Simulation summary

- hexagonal Ni$_{2}$P, -1.2% uniaxial deformation along [0001]: DFT-PBE D(E) averaged from about 0.2 eV below to about 0.2 eV above E$_{F}$ 0.631 states/eV per atom, axial stress under uniaxial loading (tensile positive) -1.279 GPa
- hexagonal TaGe$_{2}$ [No. 180], +3% uniaxial deformation along [0001]: optB88-vdW D(E) averaged from about 0.2 eV below to about 0.2 eV above E$_{F}$ 0.420 states/eV per atom, axial stress under uniaxial loading (tensile positive) 9.503 GPa
- TiSe$_{2}$, 2D slab, constrained to the TiS$_{2}$ lattice: DFT-PBE D(E) averaged from about 0.2 eV below to about 0.2 eV above E$_{F}$ 0.351 states/eV per atom
- MnP-type CrP, under biaxial strain of +0.75% in the (001) plane: LDA (VWN) D(E) averaged from about 0.2 eV below to about 0.2 eV above E$_{F}$ 0.826 states/eV per atom
- Nb3V2N5 [R-3m]: DFT-PBE D(E) averaged from about 0.2 eV below to about 0.2 eV above E$_{F}$ 0.609 states/eV per atom
- Sr2MnCoO6 [Fm-3m], -2.4% uniaxial strain along [110]: DFT-PBE D(E) averaged from about 0.2 eV below to about 0.2 eV above E$_{F}$ 0.753 states/eV per atom, spin polarisation in the vicinity of the Fermi level -14.05 %, largest local spin magnetic moment μ$_{spin}$ 2.732 Bohr magnetons, energy relative to the unstrained structure 4.908 meV per atom, axial stress under uniaxial loading (tensile positive) -5.581 GPa
- Cu: DFT-r2SCAN D(E) averaged from about 0.2 eV below to about 0.2 eV above E$_{F}$ 0.283 states/eV per atom, average Fermi velocity 11.54 10⁵ m/s, arithmetic mean of the Voigt and Reuss shear moduli 57.30 GPa, aggregate Young's modulus Y (VRH) 153.9 GPa, elastic stiffness coefficient c$_{11}$ 200.9 GPa, elastic stiffness coefficient c$_{12}$ 144.6 GPa [lab value: shear modulus 45 GPa (fcc), Young's modulus 123 GPa (approximate value), C11 169 GPa (cubic, single crystal, 298 K, adiabatic), C12 121.4 GPa (A1, single crystal, 298 K, adiabatic)]
- tetragonal MnFeNi$_{6}$ [No. 123], under biaxial strain of +0.75% in the (001) plane: DFT-PBE D(E) averaged from about 0.2 eV below to about 0.2 eV above E$_{F}$ 0.721 states/eV per atom, spin polarisation in the vicinity of the Fermi level -42.85 %, largest local spin magnetic moment μ$_{spin}$ 3.376 Bohr magnetons, energy relative to the unstrained structure 0.827 meV per atom, average in-plane normal stress (+ tensile, − compressive) 1.701 GPa
- tetragonal LiTlSnSb$_{2}$ [No. 115]: DFT-PBEsol D(E) averaged from about 0.2 eV below to about 0.2 eV above E$_{F}$ 0.318 states/eV per atom
- orthorhombic LaSbN$_{2}$Br$_{2}$ [No. 25]: PBE+D4 (remark: doubtful: the average over energy may be far from the value at the Fermi level itself, and can even change the other way) D(E) averaged from about 0.2 eV below to about 0.2 eV above E$_{F}$ 0.294 states/eV per atom
- MnCoPdNi [Pmmm], -3% biaxial strain in the (100) plane: DFT (LDA) D(E) averaged from about 0.2 eV below to about 0.2 eV above E$_{F}$ 1.487 states/eV per atom, average Fermi velocity 2.148 10⁵ m/s, spin polarisation in the vicinity of the Fermi level -6.28 %, largest local spin magnetic moment μ$_{spin}$ 3.013 Bohr magnetons
- tetragonal MnFeCoPd [No. 99]: LDA (VWN) D(E) averaged from about 0.2 eV below to about 0.2 eV above E$_{F}$ 1.204 states/eV per atom, average Fermi velocity 2.053 10⁵ m/s, spin polarisation in the vicinity of the Fermi level 40.66 %, largest local spin magnetic moment μ$_{spin}$ 2.596 Bohr magnetons
- β′-AgZn [Pm-3m], -1.5% biaxial strain in the (001) plane: LAK D(E) averaged from about 0.2 eV below to about 0.2 eV above E$_{F}$ 0.249 states/eV per atom, average Fermi velocity 14.91 10⁵ m/s, average in-plane normal stress (+ tensile, − compressive) -0.222 GPa
- tetragonal PtPd$_{2}$NiGe$_{2}$ [No. 115]: WC D(E) averaged from about 0.2 eV below to about 0.2 eV above E$_{F}$ 0.179 states/eV per atom
- hexagonal Rh$_{3}$Co$_{3}$Al$_{2}$ [No. 187]: DFT-PBEsol (remark: doubtful) D(E) averaged from about 0.2 eV below to about 0.2 eV above E$_{F}$ 1.539 states/eV per atom
- orthorhombic TiTaMo$_{4}$ [No. 38], +1.6% uniaxial deformation along [001]: AM05 D(E) averaged from about 0.2 eV below to about 0.2 eV above E$_{F}$ 0.655 states/eV per atom
- orthorhombic Nb$_{2}$CSi [No. 59], pressure: 12 GPa: DFT-r2SCAN D(E) averaged from about 0.2 eV below to about 0.2 eV above E$_{F}$ 0.530 states/eV per atom
- cubic YHg [No. 221]: DFT-PBE D(E) averaged from about 0.2 eV below to about 0.2 eV above E$_{F}$ 1.046 states/eV per atom, average Fermi velocity 3.637 10⁵ m/s
- monoclinic Ta$_{5}$NbN$_{3}$ [No. 8], +2% biaxial strain in (001), no Poisson relaxation: LAK D(E) averaged from about 0.2 eV below to about 0.2 eV above E$_{F}$ 0.333 states/eV per atom
- rock-salt InSe [Fm-3m]: DFT-r2SCAN D(E) averaged from about 0.2 eV below to about 0.2 eV above E$_{F}$ 0.484 states/eV per atom, average Fermi velocity 8.449 10⁵ m/s
- orthorhombic LaCoInGa [No. 65]: DFT-PBEsol D(E) averaged from about 0.2 eV below to about 0.2 eV above E$_{F}$ 0.922 states/eV per atom
- trigonal CuSb$_{2}$GaTe$_{5}$ [No. 156]: PBEsol+D3(BJ) D(E) averaged from about 0.2 eV below to about 0.2 eV above E$_{F}$ 0.292 states/eV per atom
- orthorhombic PbSi$_{3}$C$_{2}$Ge$_{2}$ [No. 35]: revPBE D(E) averaged from about 0.2 eV below to about 0.2 eV above E$_{F}$ 0.267 states/eV per atom
- cubic BaMoO$_{3}$: DFT-PBEsol D(E) averaged from about 0.2 eV below to about 0.2 eV above E$_{F}$ 0.373 states/eV per atom